{"formula": "YCuSnS3", "sg": "P2_1/m", "xc": "LDA", "calculated electronic band gap [eV]": 1.25}
{"formula": "Ta6FeBi2", "sg": "P-62m", "case": "on the lattice of Ta6FeSb2", "xc": "AM05", "calculated electronic band gap [eV]": 0.00}
{"formula": "BaAg2", "sg": "Cmmm", "xc": "r²SCAN+rVV10", "calculated electronic band gap [eV]": 0.00}
{"formula": "C6H10Cl4N4Sn", "sg": "P-1", "xc": "HSE06+D3(BJ)", "calculated electronic band gap [eV]": 2.47}
{"formula": "Bi2O2Se", "sg": "I4/mmm", "case": "-2.4% uniaxial strain along [100], other dimensions held", "xc": "revPBE0", "calculated electronic band gap [eV]": 1.92}
{"formula": "Cs2SF2Br4", "sg": "I4/mmm", "xc": "DD-r²SCANH", "calculated electronic band gap [eV]": 3.32}
{"formula": "NaClF6", "sg": "R-3m", "xc": "HSE06", "calculated electronic band gap [eV]": 4.40}
{"formula": "MgSn5Se6", "sg": "C2/m", "case": "+5.4% shear strain between [100] and [010]", "xc": "HSE06", "calculated electronic band gap [eV]": 0.32}
{"formula": "TiCr2AlC2", "sg": "P6_3/mmc", "xc": "HSE06", "calculated electronic band gap [eV]": 0.00}
{"formula": "K4Na2SbBi", "sg": "P-6m2", "case": "-1.2% uniaxial strain along [1-100]", "xc": "evGW0@r²SCAN", "calculated electronic band gap [eV]": 0.88}
{"formula": "HfRuCl6", "sg": "P-31m", "xc": "HSE06", "calculated electronic band gap [eV]": 3.12}
{"formula": "SnO", "sg": "Pmn2_1", "case": "-1.5% biaxial strain in the (100) plane", "xc": "r²SCAN+rVV10", "calculated electronic band gap [eV]": 1.53, "experiment": "unstrained SnO (P4/nmm): band gap = 0.7 eV"}